{"compound": "K₂PtAs₂", "space_group": "Cmcm, no. 63", "method": "DFT-PBEsol", "lowest optical phonon at the zone centre (negative if imaginary) [cm⁻¹]": 25.97}
{"compound": "K₂Cd₂SSe₂", "space_group": "C2/m, no. 12", "method": "optB88-vdW", "remark": "doubtful", "hole mass (harmonic mean over directions) [m_e]": 1.239}
{"compound": "ordered PdIn₀.₅Ga₀.₅", "space_group": "Fm-3m, no. 225", "method": "DFT-r2SCAN", "density of states within about 0.2 eV of the Fermi level [states/eV per atom]": 0.364, "mean Fermi velocity [10⁵ m/s]": 9.299, "Drude plasma energy (mean over directions) [eV]": 7.548, "resistivity times mean free path, ρλ (mean over directions) [10⁻¹⁶ Ω m²]": 8.569}
{"compound": "SrMn₂Cl₆", "space_group": "P-31m, no. 162", "method": "r2SCAN0", "largest spin moment on one atom [μB]": 4.613}
{"compound": "ScTaAu₈", "space_group": "P4/m, no. 83", "method": "DFT-PBEsol", "bulk modulus [GPa]": 176}
{"compound": "ScNaTe₂", "space_group": "R3m, no. 160", "method": "DFT-PBEsol", "remark": "doubtful", "mean electronic relative permittivity": 8.706, "long-wavelength refractive index (mean over directions)": 2.950}
{"compound": "ZrAlB₄", "space_group": "Pmma, no. 51", "system": "2/2 SL", "method": "PET-MAD-S 1.6 (machine-learned potential)", "volume [Å³/atom]": 9.7}
{"compound": "In2AlP2Sb", "space_group": "P3m1", "system": "on the lattice of In2GaP2Sb", "method": "DFT-PBEsol", "lowest optical phonon at the zone centre (negative if imaginary) [cm⁻¹]": 36.22}
{"compound": "Ge₃SeTe₂", "space_group": "P3m1, no. 156", "system": "(0001) in-plane biaxial strain of +2.4%", "method": "PET-OMat-S (machine-learned potential)", "energy relative to the unstrained cell [meV/atom]": 6.474, "mean in-plane stress, positive in tension [GPa]": 1.679}
{"compound": "Li₃PS₄", "space_group": "I-42m, no. 121", "method": "HISS", "volume [Å³/atom]": 19.3}
{"compound": "Ta₆AgPd₃", "space_group": "Amm2, no. 38", "system": "with the lattice vectors of Ta₆AgAu₃", "method": "HSEsol+SOC", "density of states within about 0.2 eV of the Fermi level [states/eV per atom]": 0.511}
{"compound": "CuAl₇", "space_group": "Fm-3m, no. 225", "method": "r2SCAN+SOC", "density of states within about 0.2 eV of the Fermi level [states/eV per atom]": 0.285}